Simulation summary

Calculations on a neutral Pt vacancy defect (12-fold site) in tetragonal Pt5SbSn (No. 123) (28-site supercell) with r2SCAN+D3(BJ)-ATM yield a N(E) within ~0.4 eV of EF of 0.320 states/eV per atom.
Calculations on a neutral Ti-on-Cu antisite defect (next to 4 Co, 4 Cu and 6 Ti) in tetragonal CoCu3Ti4 (No. 107) (32-site supercell) with r2SCAN+rVV10 yield a N(E) within ~0.4 eV of EF of 0.912 states/eV per atom.
Calculations on monoclinic AgAuPd2V2 (No. 5) with WC yield a N(E) within ~0.4 eV of EF of 0.834 states/eV per atom.
Calculations on a neutral C vacancy defect (next to 6 Hf) in trigonal CHfSZr (No. 164) (32-site supercell) with DFT-PBEsol yield a N(E) within ~0.4 eV of EF of 0.313 states/eV per atom.
With hybrid DFT (HSE06), we obtain for a neutral Zn-on-Mg antisite defect in cubic ordered Mg0.5Zn0.5La (No. 225) (32-site supercell) a N(E) within ~0.4 eV of EF of 0.789 states/eV per atom.
With hybrid DFT (HSE06), we obtain for Cu-site Ru in hexagonal Cu3Sn (No. 194) (1 of 18 replaced) a N(E) within ~0.4 eV of EF of 0.258 states/eV per atom.
Calculations on tetragonal AgPt6Zr (No. 123) with LDA (VWN) yield a N(E) within ~0.4 eV of EF of 0.787 states/eV per atom.
With DFT-PBEsol, we obtain for a neutral Ga vacancy (site 1 of 3) in Ca2Au3Ga4Al (P-4m2) (30-atom cell) a N(E) within ~0.4 eV of EF of 0.416 states/eV per atom.